Computed values

formula, system, theory, remark, result
a-In₂O₃, "O atom (bonded to 4 In; 2.71 Å from the defect) at an O vacancy holding one H (charge +1; as H on metal; the missing O was bonded to 4 In; nearest metals In at 2.0 Å, In at 2.1 Å, In at 2.4 Å, In at 2.4 Å and In at 3.7 Å)", DFT (r2SCAN), such values missed their lab check; a learned potential made the glass, ¹⁷O quadrupole coupling C_Q (eQV_zz/h) 2.10 MHz; asymmetry parameter of the nuclear quadrupole interaction 0.87
non-crystalline In–Ga–Zn oxide with [In]:[Ga]:[Zn] = 1:1:2, "O atom (bonded to 1 In, 1 Ga and 1 Zn at 1.84 to 2.12 Å), pristine, quenched model 3", HSE06 on r2SCAN geometries, such values missed their lab check; a learned potential made the glass, ¹⁷O quadrupole coupling C_Q (eQV_zz/h) 3.82 MHz
amorphous InZnO_x (In/Zn = 1/3), "O atom (bonded to 2 In and 2 Zn; 3.16 Å from the defect) at interstitial H (charge -1; as a hydroxyl; nearest metals Zn at 2.3 Å, Zn at 2.5 Å, Zn at 2.6 Å, In at 2.7 Å and Zn at 3.0 Å)", LAK on r2SCAN geometries, "such values missed their lab check; a learned potential made the glass; it may ionize in a larger cell; metals trap two of the electrons, and in HSE06 such forms are almost never as stable as charge +1", ¹⁷O quadrupole coupling C_Q (eQV_zz/h) 1.40 MHz
non-crystalline In–Ga–Zn oxide with [In]:[Ga]:[Zn] = 3:2:1, "O atom (bonded to 2 Ga and 1 Zn; 3.35 Å from the defect) at an O vacancy holding two H (charge +2; as one H on metal and a hydroxyl; the missing O was bonded to 2 In, 1 Ga and 1 Zn; nearest metals Ga at 1.9 Å, Zn at 2.4 Å, In at 2.7 Å, In at 3.0 Å and In at 3.7 Å)", HSE06 on r2SCAN geometries, such values missed their lab check; a learned potential made the glass, ¹⁷O quadrupole coupling C_Q (eQV_zz/h) 3.22 MHz
low-density a-InGaZnO₄ model with ρ = 5.24 g·cm⁻³, "O atom (bonded to 2 Ga and 1 Zn; 2.78 Å from the defect) at interstitial H (charge -1; as a hydroxyl; nearest metals Zn at 2.5 Å, In at 2.7 Å, Zn at 2.7 Å, Ga at 3.0 Å and Zn at 3.2 Å)", HSE06 on r2SCAN geometries, "such values missed their lab check; a learned potential made the glass; metals trap two of the electrons, and in HSE06 such forms are almost never as stable as charge +1; includes a lasting rearrangement of the glass", ¹⁷O quadrupole coupling C_Q (eQV_zz/h) 4.52 MHz
amorphous Ga2O3, "O atom (bonded to 3 Ga; 3.01 Å from the defect) at an O vacancy (charge +2; the missing O was bonded to 3 Ga; nearest metals Ga at 2.4 Å, Ga at 2.4 Å, Ga at 3.0 Å, Ga at 3.2 Å and Ga at 3.5 Å)", HSE06 on r2SCAN geometries, such values missed their lab check; a learned potential made the glass; includes a lasting rearrangement of the glass, ¹⁷O quadrupole coupling C_Q (eQV_zz/h) 5.13 MHz
non-crystalline In–Ga–Zn oxide with [In]:[Ga]:[Zn] = 3:1:1, "O atom (bonded to 2 In, 1 Ga and 1 Zn; 3.49 Å from the defect) at an O vacancy holding two H (charge +2; as one H on metal and a hydroxyl; the missing O was bonded to 3 In; nearest metals In at 1.8 Å, In at 2.5 Å, In at 2.7 Å, Zn at 3.3 Å and In at 3.5 Å)", DFT (r2SCAN), "such values missed their lab check; a learned potential made the glass; the sign means little, as η is near 1", ¹⁷O quadrupole coupling C_Q (eQV_zz/h) 2.43 MHz; asymmetry parameter of the nuclear quadrupole interaction 0.90
non-crystalline In–Ga–Zn oxide with [In]:[Ga]:[Zn] = 1:3:6, "O atom (bonded to 3 Zn; 2.72 Å from the defect) at an O vacancy (charge +2; the missing O was bonded to 1 In, 1 Ga and 1 Zn; nearest metals Ga at 2.3 Å, Zn at 2.4 Å, In at 2.5 Å, Ga at 2.7 Å and Zn at 3.2 Å)", LAK on r2SCAN geometries, such values missed their lab check; a learned potential made the glass, ¹⁷O quadrupole coupling C_Q (eQV_zz/h) 4.25 MHz
amorphous InZnO_x (In/Zn = 1/2), "O atom (bonded to 1 In and 3 Zn at 1.96 to 2.15 Å), pristine, quenched model 1", HSE06 on r2SCAN geometries, such values missed their lab check; a learned potential made the glass, ¹⁷O quadrupole coupling C_Q (eQV_zz/h) -1.49 MHz
amorphous In-Ga oxide (In:Ga = 1:5), "O atom (bonded to 1 In and 2 Ga; 2.48 Å from the defect) at an O vacancy holding two H (charge 0; as two H on metals; the missing O was bonded to 3 Ga; nearest metals Ga at 2.0 Å, Ga at 2.0 Å, Ga at 2.5 Å, Ga at 3.2 Å and Ga at 3.6 Å)", LAK on r2SCAN geometries, such values missed their lab check; a learned potential made the glass, ¹⁷O quadrupole coupling C_Q (eQV_zz/h) 3.70 MHz
amorphous In-Ga-Zn oxide (In:Ga:Zn = 1:3:2), "O atom (bonded to 3 Ga and 1 Zn at 1.86 to 2.09 Å), defect-free, quenched sample 5", HSE06 on r2SCAN geometries, such values missed their lab check; a learned potential made the glass, ¹⁷O quadrupole coupling C_Q (eQV_zz/h) -2.21 MHz
non-crystalline In–Ga–Zn oxide with [In]:[Ga]:[Zn] = 2:1:1, "O atom (bonded to 2 In and 2 Zn at 1.89 to 2.29 Å), pristine, quenched model 5", HSE06 on r2SCAN geometries, such values missed their lab check; a learned potential made the glass, ¹⁷O quadrupole coupling C_Q (eQV_zz/h) 2.72 MHz
amorphous In-Ga oxide (In:Ga = 3:1), "O atom (bonded to 3 In and 1 Ga; 2.70 Å from the defect) at interstitial H (charge -1; as a hydroxyl; nearest metals In at 2.6 Å, Ga at 2.8 Å, Ga at 2.8 Å, In at 2.9 Å and Ga at 3.0 Å)", LAK on r2SCAN geometries, "such values missed their lab check; a learned potential made the glass; it may ionize in a larger cell; metals trap two of the electrons, and in HSE06 such forms are almost never as stable as charge +1; the sign means little, as η is near 1", ¹⁷O quadrupole coupling C_Q (eQV_zz/h) -2.51 MHz
non-crystalline In–Ga–Zn oxide with [In]:[Ga]:[Zn] = 2:2:1, "O atom (bonded to 2 Ga and 1 Zn; 3.75 Å from the defect) at interstitial H (charge -1; as H on metal; nearest metals Zn at 1.9 Å, In at 1.9 Å, In at 2.1 Å, In at 3.2 Å and In at 3.3 Å)", DFT (r2SCAN), such values missed their lab check; a learned potential made the glass; usually not the lowest form at this charge, ¹⁷O quadrupole coupling C_Q (eQV_zz/h) 6.08 MHz; asymmetry parameter of the nuclear quadrupole interaction 0.61
amorphous GaZnO_x (Ga/Zn = 1/1), "O atom (bonded to 2 Ga and 1 Zn; to 2 Ga and 2 Zn without the defect; 3.83 Å from the defect) at interstitial H (charge +1; as a hydroxyl; nearest metals Ga at 2.4 Å, Ga at 2.4 Å, Ga at 2.9 Å, Ga at 3.1 Å and Ga at 3.7 Å)", HSE06 on r2SCAN geometries, such values missed their lab check; a learned potential made the glass, ¹⁷O quadrupole coupling C_Q (eQV_zz/h) 3.93 MHz
non-crystalline In–Ga–Zn oxide with [In]:[Ga]:[Zn] = 4:2:3, "O atom (bonded to 2 In and 1 Zn; 2.96 Å from the defect) at interstitial H (charge -1; as H on metal; nearest metals In at 1.8 Å, In at 2.0 Å, Ga at 2.8 Å, Zn at 3.3 Å and Zn at 3.4 Å)", LAK on r2SCAN geometries, such values missed their lab check; a learned potential made the glass; usually not the lowest form at this charge; includes a lasting rearrangement of the glass, ¹⁷O quadrupole coupling C_Q (eQV_zz/h) 5.45 MHz
non-crystalline In–Ga–Zn oxide with [In]:[Ga]:[Zn] = 2:1:3, "O atom (bonded to 2 In and 2 Zn at 1.97 to 2.36 Å), pristine, quenched model 1", LAK on r2SCAN geometries, such values missed their lab check; a learned potential made the glass, ¹⁷O quadrupole coupling C_Q (eQV_zz/h) 2.46 MHz
non-crystalline In–Ga–Zn oxide with [In]:[Ga]:[Zn] = 4:1:1, "O atom (of a hydroxyl; neighbours Ga at 1.96 Å (which has 4 O), In at 2.28 Å (5 O), In at 2.35 Å (5 O); H at 0.972 Å; 0.97 Å from the defect) at interstitial H (charge +1; as a hydroxyl; nearest metals Ga at 2.4 Å, In at 2.7 Å, In at 2.7 Å, Ga at 2.9 Å and Ga at 3.1 Å)", LAK on r2SCAN geometries, such values missed their lab check; a learned potential made the glass, ¹⁷O quadrupole coupling C_Q (eQV_zz/h) -6.46 MHz; asymmetry parameter of the nuclear quadrupole interaction 0.70
non-crystalline In–Ga–Zn oxide with [In]:[Ga]:[Zn] = 2:1:2, "O atom (bonded to 3 In and 1 Zn; 2.59 Å from the defect) at an O vacancy holding two H (charge 0; as two H on metals; the missing O was bonded to 3 In and 1 Ga; nearest metals Ga at 1.9 Å, In at 2.3 Å, In at 2.6 Å, In at 2.6 Å and Ga at 3.3 Å)", LAK on r2SCAN geometries, such values missed their lab check; a learned potential made the glass, ¹⁷O quadrupole coupling C_Q (eQV_zz/h) -1.72 MHz
amorphous InZnO_x (In/Zn = 2/1), "O atom (neighbours Zn at 2.01 Å (which has 4 O), In at 2.11 Å (5 O), In at 2.11 Å (6 O); 2.48 Å from the defect) at an O vacancy holding one H (charge -1; as H on metal; the missing O was bonded to 3 In and 1 Zn; nearest metals Zn at 1.8 Å, In at 1.8 Å, In at 2.2 Å, Zn at 2.9 Å and In at 3.2 Å)", DFT (r2SCAN), "such values missed their lab check; a learned potential made the glass; it may ionize in a larger cell; metals trap two of the electrons, and in HSE06 such forms are almost never as stable as charge +1; the sign means little, as η is near 1", ¹⁷O quadrupole coupling C_Q (eQV_zz/h) -3.82 MHz; asymmetry parameter of the nuclear quadrupole interaction 0.95
amorphous InGaO_x (In/Ga = 2/1), "O atom (bonded to 1 In and 2 Ga; 2.69 Å from the defect) at interstitial H (charge -1; as a hydroxyl; nearest metals Ga at 2.4 Å, In at 2.5 Å, Ga at 2.6 Å, In at 2.6 Å and In at 2.7 Å)", LAK on r2SCAN geometries, "such values missed their lab check; a learned potential made the glass; metals trap two of the electrons, and in HSE06 such forms are almost never as stable as charge +1", ¹⁷O quadrupole coupling C_Q (eQV_zz/h) 4.46 MHz
amorphous InGaO_x (In/Ga = 1/2), "O atom (bonded to 1 In and 2 Ga; 2.72 Å from the defect) at an O vacancy holding two H (charge +2; as one H on metal and a hydroxyl; the missing O was bonded to 1 In and 2 Ga; nearest metals Ga at 1.8 Å, In at 2.1 Å, Ga at 2.2 Å, In at 3.3 Å and Ga at 3.6 Å)", LAK on r2SCAN geometries, such values missed their lab check; a learned potential made the glass; the structure isn't a minimum in HSE06, ¹⁷O quadrupole coupling C_Q (eQV_zz/h) 4.73 MHz
non-crystalline In–Ga–Zn oxide with [In]:[Ga]:[Zn] = 3:1:2, "O atom (bonded to 3 In and 1 Zn; 3.26 Å from the defect) at interstitial H (charge -1; as a hydroxyl; nearest metals In at 2.4 Å, In at 2.5 Å, Ga at 2.6 Å, Zn at 2.7 Å and Zn at 2.8 Å)", DFT (r2SCAN), "such values missed their lab check; a learned potential made the glass; metals trap two of the electrons, and in HSE06 such forms are almost never as stable as charge +1", ¹⁷O quadrupole coupling C_Q (eQV_zz/h) -1.87 MHz; asymmetry parameter of the nuclear quadrupole interaction 0.35
amorphous In-Ga-Zn oxide (In:Ga:Zn = 10:1:1), "O atom (bonded to 4 In; 2.93 Å from the defect) at an O vacancy holding one H (charge +1; as H on metal; the missing O was bonded to 3 In; nearest metals In at 1.9 Å, In at 2.2 Å, In at 2.8 Å, In at 3.3 Å and In at 3.6 Å)", HSE06 on r2SCAN geometries, such values missed their lab check; a learned potential made the glass, ¹⁷O quadrupole coupling C_Q (eQV_zz/h) 3.49 MHz